compound, space group, system, functional, remark, result
quartz (silica), P3_221, "S–Al defect pair (S_{O}–Al_{Si}), charge 0, spin 1/2, about C1 symmetry, nucleus: S with 1 Si at 2.12 Å and 1 Al at 2.33 Å, part of the defect and with the most spin", r2SCAN on HSE06 geometries, the isotropic part lacks core polarization, A_iso(³³S) 50.8 MHz; anisotropic ³³S hyperfine parameter b (A∥ = a + 2b) 78.5 MHz
lone Co adatom on 3% biaxially compressed Cu(110), -, -, r2SCAN+rVV10, not checked against measurements, "surface migration energy by the hopping mechanism, easiest direction 0.223 eV; activation energy for adatom hopping in the second easiest direction 1.350 eV; exchange diffusion barrier with a surface atom 0.240 eV"
α-gallium nitride, -, "vacancy–Sc defect pair (V_{N}–Sc_{Ga}), q = +1", r²SCAN, the vacancy's electrons may be shared out unevenly, q_Bader(Ga) averaged over 3 atoms 2.4 Å from the defect center 1.16 e; Bader charge of one N atom 2.5 Å from the defect center -1.66 e; q_Bader(N) averaged over 2 atoms 2.6 Å from the defect center -1.65 e; Bader charge of one N atom 2.9 Å from the defect center -1.60 e; q_Bader(N) averaged over 4 atoms 3.3 Å from the defect center -1.59 e; q_Bader(Ga) averaged over 2 atoms 3.4 Å from the defect center 1.61 e
polar Pca2₁ phase of ZrO2 with 6.25 cat.% Ga and compensating vacancies on 1.56% of O sites, -, "-3% biaxially strained (001) film, disorder represented by a single Zr30Ga2O63 SQS, concerted polarization flip, polar and spacer layers exchanging roles", r²SCAN, not checked against measurements, "activation barrier for ferroelectric switching 39.7 meV per formula unit; ΔE between final and initial polarization states, E_final − E_initial, with dopants kept on their original sites 32.1 meV per formula unit; ½ΔP on switching, c-axis component 51.4 μC/cm²"
W (tungsten), Im-3m, "ordered Y-for-W substitution (1 per 16 W sites), W15Y cell in Pm-3m, no net charge", r²SCAN, -, average cell edge a reduced to the host unit cell 3.194 angstrom
c-silicon, -, "N–C defect pair (N_{i}–C_{i}), net spin moment: 1 μB for charge 0, 0 μB for charge -1", r2SCAN + one-dimensional multiphonon theory with HSE06 coupling, "from an extrapolated curve; other routes probably dominate; such values missed their lab check badly, and real capture can be far faster", hole capture cross section by direct multiphonon emission at 300 K for the defect in charge state -1 3.1e-22 cm²
"Si at the Ir/α-Al2O3 coincidence phase boundary, (111) plane of Ir against the Al-terminated (0001) plane of α-Al2O3", -, "0.77 nm² of interface per solute atom, surface cell ratio 3:1, relative rotation 30°, residual Al2O3 strain -1.1% / -1.1%", r²SCAN, "this method missed its lab check; an idealized interface, with no sites tried inside the Al2O3; the cell's two interfaces act on each other across the thin layer", "change in ideal work of separation per segregant atom, Rice-Wang thermodynamic model, segregant on the Ir fracture surface (negative if embrittling) 0.58 eV; areal change in interface separation energy caused by the solute, solute left on the Ir surface 0.12 J/m2"
vacuum-separated ZrO2 (111) slab containing 5 cation planes and constructed from the cubic structure (space group Fm-3m), -, "ε = +3% (in-plane biaxial), bare faces, constrained to its symmetry", LDA on r2SCAN+rVV10 geometries, not checked against measurements, "E_rel of the parent bulk at equal strain (ref. unstrained bulk m-phase, P21/c) 183.2 meV per cation"
4H-silicon carbide, -, "substitutional vanadium on the Si site adjacent to substitutional Mg on the Si site, 4H polytype, charge +1, Cs symmetry, local vibrational mode: the 2nd highest of 4, mostly of atoms other than the defect's Mg, in a phonon gap", r²SCAN, -, greater of the fractional contributions to the mode kinetic energy from the 2 C neighbours 2.11 Å away from the Mg of the defect 0.31; fractional contribution to the mode kinetic energy from a C neighbour 2.09 Å away from the Mg of the defect 0.21; mode KE fraction on one C at 2.11 Å from defect Mg (lower of 2 values) 0.10; proportion of the vibrational mode's kinetic energy localised on the magnesium of the defect 0.07
Ge(100)-(2×1):H (one H on each dimer atom) with 4.7 H per nm² replaced by Br, -, "removal of one surface atom as GeBr(g), cell area 1.28 nm²", r2SCAN+rVV10, not checked against measurements; an upper bound, "energy cost of removal at the easiest site found, with any ligands abstracted from the surface 4.78 eV"
layer of adsorbed C2H5 on aluminum-terminated Ni2Al3 (10-11), -, A = 1.21 nm², rev-vdW-DF2, "not checked against measurements; a forced packing, past saturation", "integral formation energy per adsorbate at 9.1 nm⁻², CH4(g)/H2(g) references 1.42 eV; integral formation energy per adsorbate at 9.9 nm⁻², CH4(g)/H2(g) references 1.66 eV"
solid Fe(tmeda)(hfac)2, -, "molecular crystal in the C2/c structure, primitive cell of 2 formula units", r2SCAN-D4//rev-vdW-DF2, the same calculation in rev-vdW-DF2 missed its lab check on differences between like compounds, enthalpy of sublimation at 298 K 115.3 kJ mol⁻¹
"decomposition of RuCl2* to RuCl* + Cl* on Ru/Si-terminated RuSi(110) in the CsCl structure type, preloaded with 14.4 Si/nm²", -, A = 0.97 nm², r2SCAN+rVV10//rev-vdW-DF2, this method puts whole depositions too far uphill; the surface itself rearranges; an adsorbed state may be short-lived, "reaction energy E_rxn, non-interacting separate adsorbates -0.70 eV"
monoclinic HfO2, P21/c, "Nb on Hf's site next to a vacancy of O, charge -1, spin 1, on the O site with 4 Hf at a mean 2.20 Å, about C1 symmetry, nucleus: Hf with 6 O at 2.00 to 2.27 Å, 3.28 Å from the atom with the most spin", DD-PBE0 on HSE06 geometries, hardly checked against measurements for such a metal; the isotropic part lacks core polarization, isotropic component of the ¹⁷⁷Hf hyperfine tensor -11.1 MHz; ¹⁷⁷Hf dipolar HFC A_dip (A∥ = A_iso + 2A_dip) -0.93 MHz
gaseous IrCp(CO)(thf)⁻, -, "doublet, in loosely held pieces, anion of: carbonyl(cyclopentadienyl)(tetrahydrofuran)iridium", ωB97X-D3(BJ), -, stockholder (Hirshfeld) charge on Ir -0.11 e; unpaired spin population on iridium from Hirshfeld analysis 0.69
the reaction Ir(EtCp)(cod)* → Ir(cod)* + (EtCp)* on Ir(211) precovered with 1.1 (EtCp) per nm², -, "1.82 nm² cell, cod: 1,5-cyclooctadiene", harmonic transition-state theory on rev-vdW-DF2, "this method missed its lab check on clean surfaces' barriers; the layer rearranges into a higher form than its reference, and a lower one may exist; an adsorbate's ring lies on the surface, and has nearly left its metal; the barrier may be far too high, as the path may not begin at the reactant's lowest pose; the search may have missed a lower arrangement of the layer; the path may rise further; only an estimate, as no saddle converged; may be too fast, as any rise to the separated fragments isn't counted", log10 of the forward rate coefficient in s⁻¹ at 200 °C -19.2; log10 of the forward rate coefficient in s⁻¹ at 300 °C -13.1; log10 of the forward rate coefficient in s⁻¹ at 400 °C -8.9